DFT results

rhombohedral La2GaTe (lanthanum gallium telluride) (R-3m)
functional: GGA-PBEsol
B0: 55 GPa